Calculated properties

stannite-type Cu2HgSnSe4
functional: HSE06
theoretical widest gap near the Fermi level: 0.303 eV
theoretical gap between filled and empty levels: 0.303 eV
experiment: band gap 0.17 eV (stannite, 300 K, direct)

MgLaPtGe2 in I-4m2, neutral Ge vacancy, 25-atom cell
functional: r²SCAN
density of states within about 0.4 eV of the Fermi level: 0.373 states/eV per atom

ZrRuIrAl in F-43m, neutral Zr-on-Ru antisite, 32-atom cell
functional: optB88-vdW
remark: doubtful: the moment doesn't fit the electron count, so bands are partly filled on this k-mesh
theoretical gap between filled and empty levels: 0.000 eV

1T-TaS2, chromium on the tantalum site (Cr_Ta), 25% Cr-doped
functional: PBEsol+DMFT
largest lasting moment of a d shell in the paramagnet: 2.767 μB
largest instantaneous moment of a d shell: 3.078 μB

Mo4C3Si in Pmm2, boron on the carbon site (B_C) (site 2 of 3), 16.7% B-doped
functional: r²SCAN+SOC
density of states within about 0.4 eV of the Fermi level: 0.417 states/eV per atom

(11-20)-oriented La2Sc3 surface in R-3m, 5.1 Å thick layer
functional: HSEsol
remark: doubtful: it includes the strain energy of another functional's geometry
surface energy: 1.1 J/m2

Sb4Te3 in R-3m, aluminum on the antimony site (Al_Sb) (6-fold site), on 1 of 16 sublattice sites
functional: PBE0
remark: doubtful
theoretical widest gap near the Fermi level: 0.526 eV
theoretical gap between filled and empty levels: 0.526 eV

Sc2Te in C2/m
functional: PBEsol
formation energy: -0.8 eV/atom